With PET-OMat-S (machine-learned potential), we obtain for MnV3 (Cmmm, #65) a shear modulus (Hill average) of 54.76 GPa, a Young's modulus (Hill average) of 150.0 GPa, a Poisson's ratio (Hill average) of 0.369, a longitudinal speed of sound in a polycrystal of 6.232 km/s, a transverse speed of sound in a polycrystal of 2.835 km/s and an elastic Debye temperature of 408.3 K.
Calculations on CdSn4S2Te3 (I4mm) (at 1 GPa) with r²SCAN yield a lattice constant a of 4.280 Å, a lattice constant c of 30.96 Å, a density of 6.056 g/cm³, a mean distance to the nearest neighbour of 2.856 Å and a mean distance from the Cd site to its first shell of neighbours of 2.686 Å.
With PBE+D3(BJ), we obtain for SnSi4C5 (I-4, #82) (remark: doubtful) an electron effective mass of 0.31 electron masses.
With PBE, we obtain for AlInO3 (R3c, #161) (biaxially strained by +1% in the (10-10) plane) an electron effective mass of 0.27 electron masses.
With r2SCAN+D3(BJ), we obtain for Na4SrSe2F2 (P4/mmm) an electron effective mass of 0.47 electron masses.
Calculations on SnInNi (F-43m, #216) with RPBE yield a volume of 20.9 Å³ per atom.
Calculations on Ga3ScN4 (P-6m2, #187) (under 6 GPa pressure) with PET-OMat-S (machine-learned potential) yield a volume of 11.6 Å³ per atom.
With revPBE+D3(BJ), we obtain for Na2CaOF2 (P4/mmm) (+1% uniaxial strain along [001], other dimensions held) an energy relative to the unstrained cell of 0.776 meV/atom and a uniaxial stress, positive in tension of 1.424 GPa.
With LDA, we obtain for Ge2Si5C5 (Cm, #8) (under 12 GPa pressure) a volume of 11.6 Å³ per atom.
With r²SCAN, we obtain for orthorhombic FeS2 (biaxially strained by +1% in the (001) plane) an electron effective mass of 1.55 electron masses.
With r2SCAN+rVV10, we obtain for MoTiSe4 (P-3m1, #164) a density of states within about 0.2 eV of the Fermi level of 0.309 states/eV per atom.
With PET-MAD-S 1.6 (machine-learned potential), we obtain for Pb2LiCsCl6 (P4/mmm, #123) a lowest optical phonon at the zone centre (negative if imaginary) of -166.9 cm⁻¹.